Computed values

## ruthenium germanide (RuGe) in #194, starting prototype: NiAs
MN15-L results
density of states within about 0.2 eV of the Fermi level: 0.485 states/eV per atom

## intermetallic MoRuAl in #187
LDA results
density of states within about 0.2 eV of the Fermi level: 0.639 states/eV per atom
mean Fermi velocity: 4.969 10⁵ m/s

## half-Heusler MgCuSb, -1.5% equibiaxial strain in (001)
r2SCAN results
density of states within about 0.2 eV of the Fermi level: 0.102 states/eV per atom
energy relative to the unstrained cell: 3.583 meV/atom
mean in-plane stress, positive in tension: -1.994 GPa

## Mo in #227
HSE06 results
density of states within about 0.2 eV of the Fermi level: 0.801 states/eV per atom

## intermetallic Ti₅Pt in #65
LDA results
density of states within about 0.2 eV of the Fermi level: 1.311 states/eV per atom

## Mg6CuGa in Amm2
r2SCAN results
remark: doubtful: the k-mesh, or the interpolation on it, may be too coarse
density of states within about 0.2 eV of the Fermi level: 0.265 states/eV per atom

## intermetallic Hg₇Ag₂ in #162
r2SCAN results
density of states within about 0.2 eV of the Fermi level: 0.310 states/eV per atom

## cadmium vanadium selenide (CdV₂Se₄) in #12
TM results
density of states within about 0.2 eV of the Fermi level: 0.515 states/eV per atom

## intermetallic Mn₃Co₅ in #25
r2SCAN results
density of states within about 0.2 eV of the Fermi level: 1.299 states/eV per atom
spin polarisation near the Fermi level: -15.14 %
largest spin moment on one atom: 2.974 μB

## Sc5Cu4Al in P4/mmm, +1.5% uniaxial strain along [100]
SG4 results
density of states within about 0.2 eV of the Fermi level: 0.714 states/eV per atom
energy relative to the unstrained cell: 0.876 meV/atom
uniaxial stress, positive in tension: 1.155 GPa

## TiSnTaTe6 in P3m1
r²SCAN+D3(BJ) results
density of states within about 0.2 eV of the Fermi level: 0.526 states/eV per atom

## In₅N₄P in #160
PBEsol results
density of states within about 0.2 eV of the Fermi level: 0.062 states/eV per atom

## intermetallic CdZn₅ in #65
r2SCAN results
density of states within about 0.2 eV of the Fermi level: 0.292 states/eV per atom

## Ti3WRu3Co in P4mm
PBEsol results
density of states within about 0.2 eV of the Fermi level: 0.593 states/eV per atom
spin polarisation near the Fermi level: -7.84 %
shear modulus (Hill average): 92.37 GPa
Young's modulus (Hill average): 244.9 GPa
elastic constant C11: 360.5 GPa
elastic constant C12: 117.6 GPa

## yttrium oxide (Y₃O) in #167
PBEsol results
density of states within about 0.2 eV of the Fermi level: 1.055 states/eV per atom

## calcium palladium arsenide (Ca₂Pd₃As) in #166
MS2 results
density of states within about 0.2 eV of the Fermi level: 0.427 states/eV per atom

## HfAu4Zn in C2/m
HISS results
density of states within about 0.2 eV of the Fermi level: 0.230 states/eV per atom

## vanadium iron aluminum carbide (V₃FeAl₂C₂) in #156
LDA results
density of states within about 0.2 eV of the Fermi level: 0.552 states/eV per atom
spin polarisation near the Fermi level: -15.70 %
largest spin moment on one atom: 1.417 μB

## ZrW2NbC4 in C2/m, +1.6% biaxial strain in the (001) plane
r2SCAN results
density of states within about 0.2 eV of the Fermi level: 0.269 states/eV per atom
energy relative to the unstrained cell: 12.01 meV/atom
mean in-plane stress, positive in tension: 10.51 GPa

## Mo3NbAl2N2 in P3m1
r2SCAN results
density of states within about 0.2 eV of the Fermi level: 0.739 states/eV per atom

## gold silver telluride (AuAg₂Te₂) in #12
PBEsol results
density of states within about 0.2 eV of the Fermi level: 0.291 states/eV per atom

## intermetallic TaCo₂ in #227
PBEsol results
density of states within about 0.2 eV of the Fermi level: 1.410 states/eV per atom
spin polarisation near the Fermi level: -14.97 %
largest spin moment on one atom: 0.283 μB

## CaMoMnP2 in I-4m2, on the lattice of CaCrMnP2
r2SCAN results
remark: doubtful: it relaxed to a cell whose proportions differ from the given one's by over 8%
density of states within about 0.2 eV of the Fermi level: 0.507 states/eV per atom
spin polarisation near the Fermi level: -5.19 %
largest spin moment on one atom: 3.128 μB

## SnSi4CGe4 in I-4m2, +4.5% shear strain between [110] and [001]
r2SCAN results
density of states within about 0.2 eV of the Fermi level: 0.133 states/eV per atom
energy relative to the unstrained cell: 8.474 meV/atom
shear stress: 3.027 GPa

## In₄Se₃S₂ in #12
LAK results
density of states within about 0.2 eV of the Fermi level: 0.236 states/eV per atom

## Hf3Rh2PdAl3 in P-62m
r2SCAN results
density of states within about 0.2 eV of the Fermi level: 0.432 states/eV per atom

## TaCoPd6 in P-6m2
HSEsol results
remark: doubtful: the run may have ended in a false, metastable or unconverged electronic or spin state
density of states within about 0.2 eV of the Fermi level: 0.427 states/eV per atom
spin polarisation near the Fermi level: -45.35 %

## rubidium potassium mercury antimonide (RbKHgSb) in #164
PBEsol results
density of states within about 0.2 eV of the Fermi level: 0.632 states/eV per atom
energy relative to the P-6m2 structure: -3.64 meV/atom

## intermetallic CoPt₂Cu₂ in #164, -1.2% [0001] uniaxial strain
PBEsol results
density of states within about 0.2 eV of the Fermi level: 0.799 states/eV per atom
spin polarisation near the Fermi level: -53.33 %
largest spin moment on one atom: 1.825 μB
orbital moment of the most magnetic element: 0.104 μB
energy relative to the unstrained cell: 1.710 meV/atom
uniaxial stress, positive in tension: -3.533 GPa

## intermetallic YTiPt₆ in #123, +1.12% [110]/[001] shear strain
LDA results
density of states within about 0.2 eV of the Fermi level: 0.492 states/eV per atom

## intermetallic Fe₂Mn₃Pt₂Ni in #25
SCAN+rVV10 results
density of states within about 0.2 eV of the Fermi level: 0.795 states/eV per atom
spin polarisation near the Fermi level: 22.32 %
largest spin moment on one atom: 3.332 μB

## intermetallic Hf₃Pb in #63
vdW-DF3-opt1 results
density of states within about 0.2 eV of the Fermi level: 0.775 states/eV per atom